Relaxed structures from a DFT study of the reaction CH3OH* → CH2OH* + H* on Ir(111) precovered with 2.9 CH2CHCH2 per nm²

They can include metastable forms and reference structures, such as a clean host or a free molecule. Learned potentials proposed many of the starting structures, and made any amorphous part.

A slab (C9H15Ir96), relaxed in rev-vdW-DF2 with the first 64 atoms held:
120
Lattice="10.9144 0 0 -5.4572 9.4522 0 0 0 27.5" pbc="T T F"
Ir 1.364 0.788 6
Ir 4.093 0.788 6
Ir 6.822 0.788 6
Ir 9.55 0.788 6
Ir 0 3.151 6
Ir 2.729 3.151 6
Ir 5.457 3.151 6
Ir 8.186 3.151 6
Ir -1.364 5.514 6
Ir 1.364 5.514 6
Ir 4.093 5.514 6
Ir 6.822 5.514 6
Ir -2.729 7.877 6
Ir 0 7.877 6
Ir 2.729 7.877 6
Ir 5.457 7.877 6
Ir 0 0 8.228
Ir 2.729 0 8.228
Ir 5.457 0 8.228
Ir 8.186 0 8.228
Ir -1.364 2.363 8.228
Ir 1.364 2.363 8.228
Ir 4.093 2.363 8.228
Ir 6.822 2.363 8.228
Ir -2.729 4.726 8.228
Ir 0 4.726 8.228
Ir 2.729 4.726 8.228
Ir 5.457 4.726 8.228
Ir -4.093 7.089 8.228
Ir -1.364 7.089 8.228
Ir 1.364 7.089 8.228
Ir 4.093 7.089 8.228
Ir 0 1.575 10.456
Ir 2.729 1.575 10.456
Ir 5.457 1.575 10.456
Ir 8.186 1.575 10.456
Ir -1.364 3.938 10.456
Ir 1.364 3.938 10.456
Ir 4.093 3.938 10.456
Ir 6.822 3.938 10.456
Ir -2.729 6.301 10.456
Ir 0 6.301 10.456
Ir 2.729 6.301 10.456
Ir 5.457 6.301 10.456
Ir -4.093 8.665 10.456
Ir -1.364 8.665 10.456
Ir 1.364 8.665 10.456
Ir 4.093 8.665 10.456
Ir 1.364 0.788 12.684
Ir 4.093 0.788 12.684
Ir 6.822 0.788 12.684
Ir 9.55 0.788 12.684
Ir 0 3.151 12.684
Ir 2.729 3.151 12.684
Ir 5.457 3.151 12.684
Ir 8.186 3.151 12.684
Ir -1.364 5.514 12.684
Ir 1.364 5.514 12.684
Ir 4.093 5.514 12.684
Ir 6.822 5.514 12.684
Ir -2.729 7.877 12.684
Ir 0 7.877 12.684
Ir 2.729 7.877 12.684
Ir 5.457 7.877 12.684
Ir 2.74 0.009 14.938
Ir 6.847 2.342 14.922
Ir 1.374 2.362 14.934
Ir 4.09 2.354 14.895
Ir 9.553 2.356 14.897
Ir -2.711 4.731 14.896
Ir 0.023 4.725 14.935
Ir 2.726 4.721 14.893
Ir 5.453 4.715 14.904
Ir -4.076 7.091 14.897
Ir -1.365 7.088 14.922
Ir 1.358 7.08 14.885
Ir 4.096 7.097 14.908
Ir -5.45 9.443 14.898
Ir 0.002 9.442 14.893
Ir 2.742 9.45 14.917
Ir 0.006 1.56 17.044
Ir -1.374 3.909 17.043
Ir 1.366 8.646 17.037
Ir 5.47 1.57 17.052
Ir 6.818 3.937 17.06
Ir 4.134 3.958 17.064
Ir 2.73 6.31 17.054
Ir 5.467 6.291 17.067
Ir -4.091 8.638 17.062
Ir 2.736 1.547 17.173
Ir 1.35 3.961 17.201
Ir -2.747 6.256 17.16
Ir -0.006 6.32 17.194
Ir 4.105 8.627 17.186
Ir -1.328 8.681 17.155
Ir 8.186 1.575 17.298
C -2.129 6.048 19.194
C -0.814 6.753 19.18
C -0.977 8.237 19.208
C 9.123 0.984 19.3
C 2.7 1.729 19.305
C 2.603 3.169 19.26
H 3.552 3.731 19.344
C 1.394 3.931 19.348
C 3.916 8.984 19.278
C 7.838 1.592 19.426
H -0.917 1.621 19.489
H -2.056 4.992 19.495
H -0.089 8.768 19.581
H 6.991 0.957 19.703
H 1.824 1.209 19.714
H 3.648 1.35 19.699
H 1.507 4.956 19.712
H 3.077 8.389 19.665
H 7.773 2.616 19.803
H 0.517 3.413 19.752
H -0.033 6.342 19.843
H -2.913 6.551 19.786
H -1.877 8.566 19.752
H 4.862 8.698 19.757
